Relaxed structures from a DFT study of Cu on Zn's site at the perfect screw dislocation in ZnSe (F-43m)

They can include metastable forms and reference structures, such as a clean host or a free molecule. Learned potentials proposed many of the starting structures, and made any amorphous part.

The defect in the dipole's cell (CuSe288Zn287, net moment 1 μB), relaxed in r2SCAN:
576
Lattice="21.2817 -19.6264 2.0022 20.5827 19.6264 -2.0039 0 0 16.0278" pbc="T T T"
Zn 30.058 10.238 -0.959
Se 13.79 9.34 -0.814
Zn 13.807 6.885 -0.696
Se 27.724 9.47 -0.749
Zn 16.107 10.156 -0.652
Se 16.102 12.607 -0.654
Se 20.759 9.392 -0.565
Zn 23.067 10.234 -0.593
Zn 25.374 13.523 -0.626
Se 18.461 6.092 -0.525
Se 25.418 6.182 -0.548
Zn 20.765 6.939 -0.493
Se 23.063 12.689 -0.544
Zn 18.407 13.445 -0.54
Zn 25.431 3.737 -0.362
Se 18.386 15.895 -0.402
Zn 20.681 16.743 -0.362
Se 23.145 2.876 -0.28
Zn 18.486 3.639 -0.342
Se 20.596 19.191 -0.094
Se 20.959 -0.431 0.057
Se 27.815 -0.384 0.126
Zn 16.347 0.346 0.055
Zn 23.236 0.435 0.051
Se 14.085 -0.51 0.156
Zn 21.036 -2.879 0.325
Se 5.659 2.919 0.31
Se 25.704 -3.647 0.424
Zn 35.92 3.593 0.434
Zn 14.107 -2.929 0.537
Zn 28.031 -2.856 0.534
Se 33.621 2.734 0.641
Zn 7.93 3.796 0.584
Se 7.963 6.223 0.714
Se 30.397 -6.941 0.802
Zn 11.804 -6.167 0.908
Se 11.8 -3.73 0.934
Zn 31.248 6.948 0.901
Se 10.295 9.391 0.954
Se 31.23 9.402 1.008
Zn 32.723 -6.156 1.072
Se 32.705 -3.71 1.061
Zn 10.311 6.936 1.057
Se 9.467 -6.934 1.16
Se 28.9 6.237 1.235
Zn 12.624 10.174 1.161
Se 12.679 2.726 1.314
Se 14.97 6.05 1.34
Zn 26.553 10.275 1.278
Zn 14.932 13.422 1.339
Zn 7.101 -2.855 1.429
Zn 35.018 -2.932 1.445
Zn 28.883 3.809 1.36
Se 17.276 9.346 1.366
Se 24.242 9.438 1.404
Zn 19.583 10.188 1.434
Se 26.555 12.727 1.354
Se 4.772 -3.645 1.539
Zn 14.982 3.583 1.523
Se 21.942 6.139 1.521
Zn 17.28 6.89 1.457
Zn 24.243 6.987 1.456
Se 19.579 12.642 1.462
Zn 21.885 13.484 1.472
Se 26.616 2.908 1.646
Se 21.861 15.938 1.62
Se 19.676 2.832 1.694
Zn 21.967 3.69 1.702
Se 6.888 -0.378 1.82
Se 34.933 -0.518 1.859
Zn 37.216 0.341 1.938
Zn 2.29 0.433 1.911
Zn 19.792 0.391 2.034
Se 17.518 -0.471 2.081
Se 24.404 -0.395 2.086
Zn 12.79 0.288 2.064
Zn 26.677 0.476 2.104
Zn 8.993 0.633 2.247
Se 20.014 -16.798 2.273
Zn 22.305 -15.939 2.261
Se 22.214 -3.686 2.349
Zn 4.483 3.741 2.326
Se 22.286 -13.49 2.442
Zn 17.568 -2.916 2.361
Zn 24.517 -2.846 2.394
Se 37.111 2.78 2.392
Zn 17.633 -12.732 2.508
Zn 24.587 -12.639 2.503
Zn 19.934 -9.435 2.532
Se 19.93 -6.982 2.508
Zn 22.235 -6.14 2.495
Se 15.276 -3.76 2.532
Se 15.324 -13.569 2.625
Se 17.627 -10.277 2.602
Se 24.589 -10.189 2.56
Se 26.903 -6.904 2.612
Zn 15.285 -6.202 2.633
Se 29.234 -3.64 2.594
Se 9.141 3.006 2.612
Zn 26.901 -9.355 2.685
Zn 32.501 3.661 2.729
Zn 12.978 -9.448 2.807
Zn 29.233 -6.101 2.768
Se 31.592 -0.37 2.838
Se 12.969 -7.001 2.881
Se 32.428 6.114 2.856
Zn 10.65 -2.851 2.967
Zn 31.549 -2.788 3.027
Zn 30.059 10.237 3.049
Se 33.898 -7.004 3.093
Se 11.478 6.086 3.107
Zn 8.301 -6.093 3.203
Se 10.78 -0.452 3.222
Zn 11.525 3.627 3.221
Se 13.79 9.34 3.192
Se 30.137 3.042 3.304
Zn 13.807 6.885 3.31
Zn 27.72 7.023 3.263
Se 27.725 9.467 3.26
Se 36.201 -3.762 3.448
Se 8.305 -3.63 3.374
Se 20.759 9.392 3.442
Zn 16.106 10.158 3.354
Zn 23.066 10.235 3.415
Se 16.101 12.608 3.352
Zn 25.374 13.523 3.382
Se 18.461 6.092 3.482
Se 25.419 6.18 3.457
Zn 20.764 6.939 3.514
Se 23.063 12.689 3.463
Zn 18.406 13.446 3.467
Zn 38.494 -2.92 3.615
Zn 3.581 -2.849 3.577
Cu 29.734 0.79 3.639
Se 16.192 2.781 3.581
Zn 25.433 3.734 3.629
Se 18.387 15.897 3.604
Zn 20.682 16.745 3.644
Se 23.146 2.875 3.725
Zn 18.486 3.64 3.665
Se 38.432 -0.474 3.894
Se 3.458 -0.397 3.881
Zn 40.709 0.388 3.935
Zn 5.715 0.497 3.873
Se 20.597 19.193 3.909
Zn 33.622 0.314 3.993
Se 20.959 -0.431 4.063
Se 27.856 -0.438 4.124
Zn 16.347 0.347 4.062
Zn 23.235 0.434 4.054
Se 23.482 -16.753 4.243
Se 14.085 -0.51 4.163
Zn 18.825 -15.992 4.308
Zn 21.037 -2.879 4.331
Se 5.659 2.919 4.316
Se 18.741 -3.727 4.375
Se 25.696 -3.663 4.431
Se 18.806 -13.538 4.491
Se 25.761 -13.443 4.508
Zn 21.109 -12.69 4.456
Se 21.105 -10.237 4.531
Se 23.407 -6.943 4.511
Zn 18.76 -6.176 4.51
Zn 14.107 -2.93 4.544
Zn 28.025 -2.896 4.548
Zn 35.918 3.59 4.453
Zn 16.462 -9.462 4.621
Zn 23.412 -9.396 4.556
Se 16.455 -7.013 4.627
Zn 25.718 -6.117 4.593
Zn 7.93 3.796 4.591
Zn 14.17 -12.724 4.663
Zn 28.065 -12.605 4.699
Se 28.073 -10.162 4.709
Se 33.609 2.754 4.666
Se 7.964 6.223 4.721
Se 14.146 -10.273 4.784
Se 30.399 -6.941 4.81
Zn 30.407 -9.395 4.924
Zn 11.804 -6.167 4.915
Se 11.8 -3.731 4.942
Zn 31.248 6.939 4.909
Se 32.725 -3.722 5.034
Se 10.296 9.391 4.961
Se 31.228 9.395 5.016
Zn 32.731 -6.16 5.062
Zn 10.311 6.937 5.064
Se 9.467 -6.935 5.168
Se 28.904 6.209 5.237
Zn 12.625 10.175 5.166
Se 12.679 2.726 5.321
Zn 28.893 3.771 5.342
Se 14.97 6.05 5.347
Zn 26.553 10.274 5.284
Zn 14.931 13.424 5.345
Zn 7.101 -2.855 5.437
Zn 35.03 -2.922 5.441
Se 17.275 9.347 5.373
Se 24.242 9.437 5.41
Zn 19.582 10.189 5.442
Se 26.554 12.726 5.361
Se 4.772 -3.645 5.547
Zn 14.982 3.584 5.53
Se 21.941 6.139 5.527
Zn 17.279 6.891 5.464
Zn 24.244 6.985 5.46
Se 19.578 12.643 5.469
Zn 21.884 13.485 5.479
Se 26.617 2.897 5.636
Se 21.86 15.939 5.628
Se 19.676 2.832 5.7
Zn 21.967 3.69 5.705
Se 35.01 -0.504 5.83
Se 6.888 -0.378 5.827
Zn 37.272 0.35 5.922
Zn 2.291 0.433 5.917
Zn 19.792 0.391 6.04
Se 17.518 -0.471 6.088
Se 24.408 -0.401 6.084
Zn 12.789 0.288 6.071
Zn 26.68 0.465 6.064
Se 20.016 -16.797 6.279
Zn 22.306 -15.938 6.267
Zn 8.993 0.632 6.254
Zn 4.484 3.741 6.333
Se 22.286 -13.489 6.449
Se 22.213 -3.688 6.356
Zn 17.568 -2.916 6.369
Zn 24.516 -2.851 6.401
Se 37.124 2.784 6.401
Zn 17.631 -12.733 6.517
Zn 24.587 -12.639 6.51
Zn 19.934 -9.436 6.539
Se 19.93 -6.983 6.515
Zn 22.235 -6.141 6.503
Se 15.276 -3.76 6.539
Se 15.322 -13.57 6.635
Se 17.627 -10.278 6.61
Se 24.589 -10.19 6.567
Se 26.904 -6.906 6.62
Zn 15.284 -6.203 6.641
Se 29.243 -3.645 6.608
Se 9.141 3.006 6.619
Zn 26.901 -9.356 6.693
Zn 12.976 -9.451 6.816
Zn 29.233 -6.104 6.779
Se 31.739 -0.472 6.787
Zn 32.456 3.636 6.761
Se 12.968 -7.003 6.889
Se 32.412 6.094 6.87
Zn 10.649 -2.852 6.974
Zn 31.589 -2.866 7.027
Se 33.897 -7.003 7.097
Se 11.479 6.086 7.115
Zn 30.058 10.234 7.055
Zn 8.3 -6.093 7.21
Se 10.78 -0.453 7.229
Zn 11.525 3.627 7.228
Se 13.789 9.341 7.199
Se 30.077 3.006 7.345
Zn 13.807 6.886 7.317
Zn 27.723 7.012 7.263
Se 27.726 9.458 7.263
Se 8.305 -3.63 7.382
Se 20.758 9.393 7.449
Zn 16.105 10.158 7.361
Zn 23.065 10.235 7.421
Se 16.1 12.609 7.359
Zn 25.373 13.523 7.389
Se 36.202 -3.759 7.451
Se 18.46 6.093 7.489
Se 25.42 6.174 7.458
Zn 20.764 6.939 7.52
Se 23.061 12.689 7.47
Zn 18.405 13.447 7.475
Zn 38.495 -2.917 7.621
Zn 3.581 -2.849 7.584
Se 16.192 2.782 7.588
Zn 25.435 3.727 7.625
Se 18.385 15.898 7.612
Zn 29.92 0.633 7.67
Se 23.147 2.872 7.727
Zn 18.485 3.64 7.671
Zn 20.681 16.745 7.653
Se 38.443 -0.472 7.902
Se 3.458 -0.397 7.888
Zn 33.725 0.281 7.95
Zn 40.718 0.39 7.944
Zn 5.715 0.497 7.88
Se 20.601 19.194 7.92
Se 20.962 -0.432 8.068
Se 27.828 -0.385 8.142
Zn 16.346 0.347 8.069
Zn 23.24 0.432 8.056
Se 23.484 -16.753 8.249
Se 14.084 -0.51 8.17
Zn 18.833 -15.985 8.316
Zn 21.036 -2.88 8.338
Se 5.66 2.919 8.323
Se 18.741 -3.728 8.382
Se 25.708 -3.647 8.437
Se 18.81 -13.533 8.499
Se 25.762 -13.443 8.515
Zn 21.112 -12.685 8.463
Se 21.108 -10.233 8.539
Se 23.413 -6.937 8.518
Zn 18.758 -6.178 8.517
Zn 28.038 -2.857 8.546
Zn 35.912 3.586 8.457
Zn 16.457 -9.467 8.628
Zn 23.415 -9.39 8.563
Se 16.453 -7.017 8.634
Zn 25.725 -6.104 8.598
Zn 14.106 -2.93 8.551
Zn 7.93 3.796 8.598
Zn 14.157 -12.737 8.672
Zn 28.065 -12.606 8.706
Se 28.072 -10.163 8.717
Se 33.611 2.728 8.667
Se 7.964 6.223 8.728
Se 14.141 -10.283 8.791
Se 30.401 -6.944 8.82
Zn 30.407 -9.398 8.932
Zn 11.803 -6.169 8.923
Se 11.8 -3.732 8.949
Zn 31.245 6.942 8.919
Se 10.296 9.39 8.969
Se 31.228 9.396 9.024
Zn 32.737 -6.177 9.077
Se 32.735 -3.742 9.06
Zn 10.311 6.936 9.072
Se 9.467 -6.938 9.174
Zn 12.626 10.169 9.177
Se 12.679 2.726 9.328
Se 28.899 6.223 9.252
Zn 26.554 10.27 9.287
Zn 7.099 -2.855 9.444
Zn 28.866 3.795 9.373
Se 14.969 6.052 9.355
Se 17.274 9.347 9.38
Se 24.243 9.434 9.414
Zn 19.582 10.189 9.449
Se 26.555 12.724 9.366
Zn 14.933 13.419 9.355
Zn 35.038 -2.934 9.452
Zn 14.982 3.585 9.538
Se 21.943 6.137 9.532
Zn 17.279 6.891 9.471
Zn 24.245 6.982 9.464
Se 19.576 12.644 9.477
Zn 21.882 13.485 9.487
Se 4.77 -3.645 9.555
Se 21.857 15.939 9.637
Se 19.677 2.831 9.705
Se 26.597 2.917 9.654
Zn 21.968 3.688 9.71
Se 35.023 -0.515 9.848
Se 6.885 -0.379 9.836
Zn 37.281 0.347 9.932
Zn 2.293 0.434 9.926
Zn 19.794 0.39 10.045
Se 17.518 -0.472 10.094
Se 24.398 -0.398 10.096
Zn 12.789 0.288 10.078
Zn 26.655 0.496 10.093
Se 20.021 -16.795 10.286
Zn 22.31 -15.935 10.275
Zn 8.991 0.632 10.263
Zn 4.485 3.743 10.339
Se 22.214 -3.687 10.362
Zn 17.568 -2.917 10.375
Zn 24.518 -2.849 10.406
Se 37.124 2.782 10.405
Se 22.289 -13.487 10.456
Zn 17.629 -12.734 10.523
Zn 24.589 -12.637 10.517
Zn 19.933 -9.436 10.546
Se 19.93 -6.983 10.522
Zn 22.235 -6.14 10.509
Se 15.275 -3.761 10.546
Se 15.319 -13.574 10.642
Se 17.625 -10.279 10.617
Se 24.59 -10.187 10.574
Se 26.904 -6.901 10.626
Zn 15.284 -6.204 10.648
Se 29.239 -3.635 10.611
Se 9.141 3.005 10.627
Zn 26.902 -9.353 10.699
Zn 12.976 -9.452 10.823
Zn 29.233 -6.097 10.782
Se 31.72 -0.461 10.79
Zn 32.458 3.628 10.76
Se 12.968 -7.004 10.896
Se 32.411 6.089 10.875
Zn 10.649 -2.852 10.98
Zn 31.581 -2.859 11.032
Se 33.899 -7.01 11.112
Se 11.479 6.086 11.122
Zn 30.058 10.236 11.063
Zn 8.3 -6.095 11.216
Se 10.78 -0.453 11.235
Zn 11.525 3.627 11.236
Se 13.789 9.342 11.211
Zn 13.806 6.886 11.326
Zn 27.719 7.022 11.277
Se 27.724 9.466 11.273
Se 8.305 -3.631 11.388
Se 30.075 3.007 11.353
Zn 16.106 10.157 11.37
Zn 23.067 10.232 11.426
Se 16.099 12.608 11.371
Zn 25.374 13.522 11.393
Se 36.204 -3.764 11.465
Se 18.462 6.091 11.495
Se 25.416 6.183 11.47
Zn 20.766 6.937 11.527
Se 20.759 9.391 11.454
Se 23.063 12.687 11.475
Zn 18.404 13.447 11.484
Zn 38.495 -2.918 11.63
Zn 3.578 -2.848 11.592
Se 16.193 2.781 11.594
Zn 25.421 3.741 11.646
Se 18.38 15.898 11.625
Zn 29.92 0.636 11.723
Se 23.14 2.874 11.737
Zn 18.488 3.639 11.678
Zn 20.677 16.745 11.662
Se 38.445 -0.473 11.915
Se 3.454 -0.397 11.9
Zn 33.722 0.29 11.941
Zn 5.711 0.497 11.889
Se 20.589 19.193 11.937
Zn 40.719 0.39 11.954
Se 20.956 -0.433 12.076
Zn 16.348 0.346 12.075
Zn 23.232 0.434 12.067
Se 14.085 -0.51 12.176
Se 27.819 -0.38 12.15
Se 23.486 -16.752 12.257
Zn 18.833 -15.985 12.321
Zn 21.036 -2.88 12.345
Se 5.659 2.919 12.331
Se 18.74 -3.729 12.389
Se 25.706 -3.645 12.444
Se 18.81 -13.533 12.505
Se 25.763 -13.441 12.522
Zn 21.112 -12.685 12.47
Se 21.108 -10.233 12.545
Se 23.413 -6.936 12.525
Zn 18.758 -6.179 12.524
Zn 35.914 3.586 12.46
Zn 16.456 -9.467 12.635
Zn 23.415 -9.389 12.57
Se 16.453 -7.017 12.641
Zn 25.724 -6.103 12.605
Zn 14.106 -2.93 12.558
Zn 28.034 -2.855 12.553
Zn 7.93 3.797 12.606
Zn 14.156 -12.739 12.678
Zn 28.066 -12.604 12.713
Se 28.073 -10.161 12.723
Se 33.611 2.729 12.671
Se 7.964 6.224 12.735
Se 14.14 -10.285 12.798
Se 30.399 -6.94 12.825
Zn 30.407 -9.394 12.937
Zn 11.803 -6.168 12.929
Zn 31.244 6.941 12.924
Se 11.8 -3.731 12.956
Se 10.296 9.392 12.975
Se 31.228 9.395 13.03
Zn 32.734 -6.172 13.085
Se 32.729 -3.735 13.066
Zn 10.312 6.937 13.078
Se 9.467 -6.936 13.181
Zn 12.623 10.178 13.186
Se 12.68 2.726 13.335
Se 28.898 6.224 13.26
Zn 26.552 10.276 13.296
Zn 7.1 -2.855 13.45
Zn 28.864 3.795 13.382
Se 14.97 6.05 13.361
Se 17.276 9.345 13.387
Se 24.242 9.438 13.424
Se 26.555 12.728 13.373
Zn 14.928 13.421 13.364
Zn 35.033 -2.932 13.46
Zn 14.983 3.583 13.544
Se 21.942 6.138 13.542
Zn 17.281 6.889 13.478
Zn 24.243 6.986 13.477
Zn 19.584 10.187 13.455
Se 19.579 12.641 13.483
Zn 21.885 13.483 13.492
Se 4.771 -3.646 13.56
Se 21.861 15.937 13.641
Se 19.677 2.831 13.715
Se 26.595 2.919 13.663
Zn 21.967 3.689 13.723
Se 35.013 -0.511 13.848
Se 6.887 -0.379 13.841
Zn 37.274 0.347 13.94
Zn 2.284 0.432 13.937
Se 17.518 -0.472 14.102
Se 24.394 -0.397 14.104
Zn 12.79 0.288 14.085
Zn 19.793 0.39 14.055
Zn 26.65 0.498 14.105
Se 20.022 -16.795 14.292
Zn 22.31 -15.935 14.281
Zn 8.992 0.633 14.269
Zn 4.482 3.741 14.347
Se 22.213 -3.687 14.369
Zn 17.568 -2.917 14.382
Zn 24.516 -2.848 14.414
Se 37.125 2.783 14.409
Se 22.289 -13.487 14.462
Zn 17.629 -12.734 14.529
Zn 24.589 -12.637 14.524
Se 19.93 -6.983 14.529
Zn 22.235 -6.14 14.516
Se 15.32 -13.574 14.647
Se 17.625 -10.279 14.624
Se 24.59 -10.187 14.581
Zn 19.933 -9.436 14.553
Se 26.903 -6.901 14.633
Se 15.276 -3.761 14.553
Se 29.235 -3.634 14.617
Se 9.141 3.006 14.633
Zn 26.901 -9.352 14.706
Zn 15.284 -6.204 14.655
Zn 12.975 -9.452 14.829
Zn 29.231 -6.095 14.788
Se 31.706 -0.455 14.814
Zn 32.454 3.632 14.765
Se 12.968 -7.004 14.902
Se 32.412 6.091 14.881
Zn 10.65 -2.851 14.987
Zn 31.574 -2.854 15.037
Se 33.891 -6.998 15.126
Se 11.479 6.086 15.129
Zn 8.301 -6.092 15.223
Se 10.78 -0.452 15.242
Zn 11.525 3.627 15.242
Zn 27.718 7.027 15.281
Se 8.305 -3.63 15.395
Se 30.077 3.006 15.357
Se 36.191 -3.761 15.478
Zn 38.485 -2.917 15.642
Zn 3.581 -2.85 15.597
Se 16.192 2.781 15.602
Zn 29.921 0.641 15.785
Se 38.411 -0.473 15.94
Se 3.457 -0.398 15.904
Zn 33.723 0.289 15.936
Zn 5.714 0.497 15.894
Zn 40.694 0.386 15.97
Se 23.482 -16.753 16.265
Zn 18.834 -15.985 16.326
Se 18.741 -3.728 16.396
Se 18.811 -13.533 16.511
Se 25.761 -13.443 16.529
Zn 21.113 -12.686 16.476
Se 23.412 -6.937 16.532
Zn 18.758 -6.178 16.53
Se 21.108 -10.233 16.552
Zn 16.457 -9.467 16.642
Zn 23.415 -9.39 16.577
Se 16.453 -7.017 16.648
Zn 25.723 -6.104 16.613
Zn 14.157 -12.737 16.683
Zn 28.065 -12.605 16.72
Se 28.072 -10.162 16.73
Se 14.141 -10.283 16.804
Zn 30.407 -9.396 16.944
